When KLiS (F-43m) is calculated with DFT (PBE), the heat of formation is -1.0 eV per atom.